Calculated properties

According to ωB97M-V//ωB97X-D3(BJ), gaseous CHClBr2 (name: dibromochloromethane) has a Br 4p share of the extra electron's orbital in the fragmented anion of 92 %, a C 2p share of the extra electron's orbital in the fragmented anion of 5 % and a root-mean-square radius of the extra electron's orbital in the fragmented anion of 1.8 Å.
According to PBEsol on r²SCAN geometries, Te substituting for Rh at the (111) coherent twin boundary in Rh (Fm-3m, cubic) (remark: not checked against measurements) has a segregation energy (on the site nearest the fault plane, negative if bound) of -0.041 eV and a segregation energy (on the lowest site near the fault, negative if bound) of -0.050 eV.
At the B2GP-PLYP-D3(BJ)//ωB97X-D3(BJ) level, the gas-phase dissociative electron attachment e⁻ + SiMeCl3 → SiMeCl2⁻ + Cl (remark: not checked against measurements) shows a thermochemical threshold energy at 0 K of 2.61 eV.
At the PBEsol + Boltzmann transport with a constant mean free path level, B82-Zr2Al (P63/mmc, hexagonal) (r2SCAN-optimized geometry) (remark: the same calculation in r2SCAN missed its lab check) shows an apparent carrier density from the size of the mean Hall coefficient at 295 K of 7.18 ×10²² cm⁻³ and a Hall mobility at 295 K per nm of mean free path of 0.701 cm²/(V s).
At the B3LYP-D4/C-PCM level, the first intermediate in the aqueous cleavage of the Si-N bond of Si(NH2)2(OH)-NHSiH3 (a cluster model of silicon nitride) by water (helped by NH4⁺) (3 further explicit waters, etchant at 1 mol/L, associative path; at this point: adduct) shows a Si-N distance (bond to the leaving group) of 1.737 Å.
At the HISS level, a defect of charge +2 consisting of holes self-trapped as a peroxide in non-crystalline InGaZnO4 (on atoms within a few Å of an O site at the top of the valence band, originally bonded to Zn at 1.97 Å, Ga at 1.99 Å, In at 2.13 Å, Zn at 2.16 Å) (remark: a learned potential made the glass; not checked against measurements, and a related check on crystals missed; a single hole may be bound too weakly; one site in one model) shows an effective correlation energy U of -1.61 eV.
According to spin-polarized r²SCAN+rVV10 on geometries relaxed without spin, a shorted capacitor of wurtzite Al0.67Sc0.33N (0001) on Pt(111) and under Ti-ended TiN(111) (8 cation planes thick, ordered alloy with zigzag chains of the rarer cation, fcc Pt and rock-salt TiN strained to fit the film, abrupt single-domain model, at the top electrode) (remark: the same calculation in r2SCAN+rVV10 missed its lab check; the top electrode is strained by up to 5.6%; includes any change in the interface's bonding) has a change in the electron barrier on polarization switching (pointing away from the electrode minus toward it) of -1.04 eV.
According to HSE06 ΔSCF on r²SCAN+rVV10 geometries, a surface O atom (bonded to H and 2 Al; donating an H bond to O; 2.5 Å below the adsorbate-free surface's top heavy atom) beside reacted MeSO3H (split into CH3O3S (on Al) and H (on O)) on amorphous Al2O3 with 7.2 OH groups/nm² (θ = 0.90 nm⁻²) (remark: its lab check passed, but had no case like this; one small patch, and a learned potential made the glass; the surface is metastable, as it has a lower form; other products may be lower) has a core-level O 1s binding energy (from the vacuum level of the adsorbate-free surface, calibrated to one measured line) of 538.10 eV and a core-level O 1s binding-energy shift (relative to the substrate's own line) of 2.11 eV.
At the HSE06-D3(BJ)//r²SCAN+rVV10 level, the reaction O-H* + SnBr4 → O-SnBr3* + HBr (first ligand exchange) on hydroxylated β-Ga2O3 substrate, (010) face, OH site density 5.8 nm^-2 (terminal) and 5.8 nm^-2 (bridging) (1.37 nm² supercell) (remark: not checked against measurements) shows an adsorption energy before reaction (negative if bound) of -1.77 eV, a reaction energy (from the separated reactants to the separated products) of -0.04 eV, a reaction energy (from the separated reactants to the separated products, at the best site found) of -0.96 eV, a reaction energy (from the separated reactants to the adsorbed products, before desorption) of -0.51 eV and a desorption energy of the gaseous product of 0.47 eV.
At the DD-PBE0 on r²SCAN+rVV10 geometries level, oxygen-deficient Al-doped rutile TiO2 (2 Ti-site Al and 1 O vacancy in 8 f.u.) (lowest arrangement found, (110) film strained 50% of the way to the lattice of RuO2, space group Cm) (remark: not checked against measurements) shows a calculated band gap of 3.82 eV.
At the r²SCAN+rVV10 level, the hydroxylated bixbyite In2O3(111) surface bearing 3.4 bridging OH/nm², after 3.4 OH/nm² were substituted by F (1.78 nm² supercell) (remark: from a provisional projection) shows a mean F-In ICOHP (added F bonded to 2 In) of -2.94 eV and a mean F-In bond order ICOBI (added F bonded to 2 In) of 0.31.
At the r²SCAN + T-matrix and Boltzmann transport level, C on O's site in monoclinic HfO2 (P21/c) (threefold O site, charge +4, C relaxed off the site, like an interstitial beside a vacancy, no free-carrier scattering, 1e20 defects/cm³, averaged over directions) (remark: this method missed its lab check on dopants that give free carriers; the defect's scattering is probably a little low; the host's anharmonic force constants fit less well than usual) shows a lattice thermal conductivity at 200 K of 12.4 W/(m K), a lattice thermal conductivity at 400 K of 7.22 W/(m K) and a lattice thermal conductivity at 600 K of 5.29 W/(m K).
At the harmonic transition-state theory on RPBE//rev-vdW-DF2 level, the reaction Ru(acac)2(CO)2* → Ru(acac)(CO)2* + acac* on Ru(0001) precovered with 5.7 NH per nm² (1.59 nm² cell, acac: acetylacetonate) (remark: any barrier to entering the layer is left out; DFT didn't follow the whole path; may be too fast, as any rise to the separated fragments isn't counted) shows a log10 of the reaction probability per collision from the gas (300 °C, if the layer doesn't block it) of -23.3.
At the r²SCAN+rVV10 level, the reaction N-[C2H6ClSi]* + MoO2Cl2 → N-MoOCl2(O[C2H6ClSi])* at a full inhibitor layer of dichlorodimethylsilane (bound by SiMe2Cl2 + H* → SiC2H6Cl* + HCl; 2.6 per nm²) on non-crystalline Si3N4 with 4.3 surface NH2 and 4.3 surface NH per square nanometer (surface cell area 1.16 nm²) (remark: not checked against measurements; its edge-sharing tetrahedra may be unusually reactive; one patch of a glass that a learned potential made; the slab has a lower form) shows a reaction energy (from the separated reactants to the adsorbed products) of -0.65 eV.
According to r²SCAN+rVV10, the etch step (*O)SiF3 + CF4(g) → *OCF3 + SiF4(g) (CF4 breaking the last Si-O back bond; once the site has reacted with 2 HF) on α-cristobalite SiO2(101) surface with 4.9 single silanols/nm² (cell area 1.63 nm²) has a zero-point correction to the activation barrier (from the adsorbed state) of 0.00 eV, a zero-point correction to the transition-state energy (relative to the separated reactants) of 0.02 eV, a zero-point correction to the adsorption energy before reaction of 0.02 eV and a zero-point correction to the reaction energy (from the separated reactants to the separated products) of 0.00 eV.
At the rev-vdW-DF2 level, WAl5(10-11) (P6322, hexagonal) (outer planes as cut: Al/Al/Al/Al at depths of 0.0/0.3/0.6/1.0 Å, number 1 by rising energy of 3 such terminations, which differ deeper down) (remark: not checked against measurements) shows a work function of 4.74 eV.